Computed values

compound & space group & method & valence-band separation E$_{v1}$ − E$_{v2}$ [eV] \\
\hline
triclinic C$_{16}$H$_{10}$FNOS & P$\bar{1}$, no. 2 & r²SCAN+rVV10 & 0.16 \\
monoclinic SrCa$_2$(TeO$_3$)$_3$ & P2$_1$, no. 4 & r²SCAN & 0.13 \\
trigonal AcGeSbO$_6$ & P$\bar{3}$1c, no. 163 & r²SCAN & 0.00 \\
SrTeSe2 & Pmn21 & r²SCAN+rVV10 & 0.33 \\
cubic SnGeF$_6$ & Fm$\bar{3}$m, no. 225 & r²SCAN & 2.28 \\
cubic Rb$_2$PbGeI$_6$ & Fm$\bar{3}$m, no. 225 & r²SCAN+rVV10 & 1.18 \\
monoclinic K$_3$Er$_2$ScSe$_6$ & C2/m, no. 12 & r²SCAN+rVV10 & 0.00 \\
monoclinic PdTeO$_4$ & C2/c, no. 15 & r²SCAN & 0.03 \\
ZnTaO3F & P-1 & r²SCAN & 0.10 \\
orthorhombic KNaBi$_2$Ti$_4$O$_{12}$ & Amm2, no. 38 & r²SCAN & 0.11 \\
rhombohedral LiBiIn$_2$O$_6$ & R3, no. 146 & r²SCAN & 0.00 \\
monoclinic CdSbSe$_2$Cl & C2/m, no. 12 & r²SCAN+rVV10 & 0.21 \\
triclinic Na$_2$PdCr$_2$O$_8$ & P$\bar{1}$, no. 2 & r²SCAN & 0.01 \\
monoclinic SrCO$_3$ & P2$_1$/m, no. 11 & r²SCAN & 0.38 \\
monoclinic KAlGe$_3$O$_8$ & Cm, no. 8 & r²SCAN & 0.27 \\
C9H15NO & P21 & r²SCAN+rVV10 & 0.02 \\